First-principles data

- Ti2VAl (Fm-3m), no spin: r2SCAN elastic shear modulus 40.4 GPa, E-modulus 110 GPa
- hexagonal Zn3BN3 (P63/mmc): r2SCAN theoretical density 5.08 g/cm³, energy above the convex hull of competing phases 77 meV atom⁻¹, atomisation energy per atom 3.91 eV/atom
- orthorhombic AuInS2 (Iba2): r2SCAN+rVV10 net magnetization 0.00 μB/atom
- orthorhombic ZnAl2SiN4 (Pmn21): r2SCAN formation energy from the elements -1.30 eV/atom
- tetragonal Al5BiP4 (I-4): r2SCAN+rVV10 formation energy from the elements -0.53 eV/atom
- monoclinic ZrNbO4 (C2/m): HSE06 net magnetization 0.00 μB/atom
- monoclinic ZnNiSb2S5 (P2/c): r2SCAN+rVV10 formation energy from the elements -0.36 eV/atom
- monoclinic Hf2GeO6 (P21/c), spin polarization neglected: r2SCAN volume 10.8 Å³/atom
- hexagonal HfCrAs (P-62m): r2SCAN bulk elastic modulus 126 GPa
- Fe2BNS2 (Pma2): PBEsol volume 14.4 Å³/atom
- Rb2NiSe3 (C2/m): r2SCAN formation energy from the elements -0.81 eV/atom
- MnCo3GaAl (P3m1): r2SCAN net magnetization 0.00 μB/atom
- monoclinic Li3MnAl3O7 (P21): r2SCAN+U theoretical density 3.03 g/cm³, energy above the convex hull of competing phases 25 meV atom⁻¹
- cubic Cr3Zn2N (P4132): r2SCAN theoretical density 6.91 g/cm³, energy above the convex hull of competing phases 75 meV atom⁻¹, atomisation energy per atom 3.30 eV/atom, DOS at EF 0.28 per eV per atom
- SrLaCrRuO6 (P2): r2SCAN theoretical density 6.62 g/cm³, energy above the convex hull of competing phases 16 meV atom⁻¹, atomisation energy per atom 5.86 eV/atom
- tetragonal Ta(CN2)N (P42/m): r2SCAN+rVV10 volume 13.5 Å³/atom
- MnTiN (P4/nmm): r2SCAN theoretical density 5.81 g/cm³, energy above the convex hull of competing phases 90 meV atom⁻¹, atomisation energy per atom 5.44 eV/atom, DOS at EF 0.52 per eV per atom
- LiMgGaAlPbBi (Pm): r2SCAN formation energy from the elements -0.22 eV/atom
- orthorhombic BaFe2S4 (Fddd): r2SCAN bulk elastic modulus 38 GPa
- Ga2Ge3N4 (R-3m): r2SCAN formation energy from the elements -0.14 eV/atom
- Ti2RuSi (Pmmn): r2SCAN net magnetization 0.00 μB/atom
- hexagonal Zn3ZrO5 (P63/mmc): r2SCAN volume 11.6 Å³/atom
- AsCl5 (P4/nmm), (210) surface: r2SCAN+rVV10 (remark: perhaps lowered by a distortion) surface energy 0.13 J/m²
- monoclinic Sr2O(O3) (Cm), (112) facet: r2SCAN (remark: may be polar) surface energy 0.61 J/m²